DFT results

Cs$_3$PO$_4$ (tricesium phosphate) in No. 9 by PBE => energy of formation -2.11 eV/atom; vs expt.: Cs3PO4 (Pnma): formation enthalpy -1909 kJ/mol (298 K)
MnPdF6 in R-3 by PBE => energy of formation -1.89 eV/atom
RbCoCrCl$_6$ in No. 8 by r2SCAN+U => energy of formation -1.37 eV/atom
RbKNaSb in No. 216 by r2SCAN+rVV10 => energy of formation -0.56 eV/atom
Pd$_2$I$_5$Br in No. 43 by r2SCAN+rVV10 => energy of formation -0.22 eV/atom
NaCu2NbS4 in Ama2 by PBE => energy of formation -0.77 eV/atom
WO$_2$Cl$_2$ (tungsten dioxydichloride) in No. 42 by PBE => energy of formation -1.65 eV/atom; vs expt.: WO2Cl2 (phase not stated): formation enthalpy -780 kJ/mol, or -1.62 eV/atom (298 K)
CsK(SCN)2 in P1 by r2SCAN => energy of formation -0.51 eV/atom
Ir$_5$Sn$_7$ in No. 107 by r2SCAN => energy of formation -0.27 eV/atom
BaRuO$_3$ (barium ruthenium trioxide) in No. 194, nonmagnetic calculation by r2SCAN => energy of formation -1.99 eV/atom
La3Cu3As4 in I-43d by r2SCAN+rVV10 => energy of formation -1.04 eV/atom
SmMn$_6$Sn$_6$ in No. 191 by r2SCAN => energy of formation -0.20 eV/atom
RbNi2Se2 in I4/mmm by r2SCAN+rVV10 => energy of formation -0.63 eV/atom
TlZnVO$_4$ in No. 9 by r2SCAN => energy of formation -2.00 eV/atom
LuTaO$_4$ (lutetium orthotantalate) in No. 11 by r2SCANh => energy of formation -3.33 eV/atom
Ca$_3$Br$_2$F$_4$ in No. 139 by HSE06 => energy of formation -3.47 eV/atom